Calculated properties

Compound & Method & Energy above hull [meV/atom] & Cohesive energy [eV/atom] & Density [g/cm³] & Formation energy with spin-orbit coupling [eV/atom] & expt. \\
\hline
gamma-Sn3N4 & DFT (r2SCAN) & 89 & 4.05 & 7.42 & 0.088 & density = 7.42 g/cm³ (γ, spinel) \\